- monoclinic Ba2SrTi3O9 (Cm, monoclinic): SevenNet-l3i5 (machine-learned potential) K0 99 GPa